DFT results

Q: What does r2SCAN give for a trigonal SiO2(01-11) slab (P3121, No. 152) (α-quartz structure, 16.7 Å slab, relaxed in the 1×1 cell, cut between atomic planes 0.94 Å apart, with O outermost on both sides, for the O atom 1.22 Å below the outermost atom) (remark: the slab may have begun to change phase, so it may depend on the thickness; the clean faces are a reconstruction, which may need heat to form; may depend on the slab's thickness; the indices depend on the axes' setting, which may be turned 180° about c from the usual one)?
A: The out-of-plane displacement Δz from the bulk site (positive outward) is 0.35 Å, the magnitude of the lateral shift from the unrelaxed bulk position is 0.28 Å, the QTAIM atomic charge is -1.63 e and the shortest O-Si interatomic distance is 1.613 Å.

Q: What does r2SCAN give for the (001) surface of ZrAl3 (I4/mmm) (D023 structure, 17.2 Å slab, relaxed in the 1×1 cell, cut between atomic planes 2.14 Å apart, with 1 Al per cell outermost on one side and 2 Al per cell on the other, on the side cut with 1 Al per cell outermost, for the Zr atom 0.08 Å below the outermost atom) (remark: r2SCAN probably overstates the clean faces' magnetism)?
A: The out-of-plane displacement Δz from the bulk site (positive outward) is -0.06 Å, the magnitude of the lateral shift from the unrelaxed bulk position is 0.00 Å, the QTAIM atomic charge is 0.80 e, the shortest Zr-Al interatomic distance is 2.814 Å and the atomic magnetic moment is 0.12 μ_B.

Q: What does r2SCAN give for a cubic TiC(210) slab (Fm-3m, No. 225) (15.5 Å thick slab, relaxed (1×1) surface cell, cleaved between planes 0.97 Å apart, both surfaces terminated by Ti and C, C atom 1.79 Å below the topmost atom) (remark: may depend on the slab's thickness)?
A: The out-of-plane displacement Δz from the bulk site (positive outward) is 0.10 Å, the magnitude of the lateral shift from the unrelaxed bulk position is 0.01 Å, the QTAIM atomic charge is -1.82 e and the shortest C-Ti interatomic distance is 2.05 Å.

Q: What does r2SCAN give for a cubic ZnCu(100) slab (Pm-3m, No. 221) (Cu atom 1.37 Å below the topmost atom on the Zn-terminated face of a relaxed 17.5 Å thick (1×1) slab, opposite face Cu-terminated, cleaved between planes 1.46 Å apart)?
A: The out-of-plane displacement Δz from the bulk site (positive outward) is 0.03 Å, the magnitude of the lateral shift from the unrelaxed bulk position is 0.00 Å, the QTAIM atomic charge is -0.24 e and the shortest Cu-Zn interatomic distance is 2.477 Å.

Task: estimate the r2SCAN result for a tetragonal ZrO2(001) slab (P42/nmc, No. 137) (tetragonal structure, 15.7 Å slab, relaxed in the 1×1 cell, cut between atomic planes 0.56 Å apart, with O outermost on both sides, for the Zr atom 0.94 Å below the outermost atom).
Answer: out-of-plane displacement Δz from the bulk site (positive outward) 0.06 Å, magnitude of the lateral shift from the unrelaxed bulk position 0.00 Å, QTAIM atomic charge 2.61 e and shortest Zr-O interatomic distance 2.028 Å

Q: What does PBEsol give for a kink in the step along [011] on the (100) surface of Al (Fm-3m) (unreconstructed, from the vicinal (11 -2 1) surface with kinks 8.5 Å apart and terraces 10.4 Å wide, mean over the Al atoms with 7 neighbours within 3.41 Å)?
A: The outward relaxation perpendicular to the vicinal surface relative to the bulk-terminated position is -0.07 Å and the mean bond strain with respect to the bulk crystal is -1.3 %.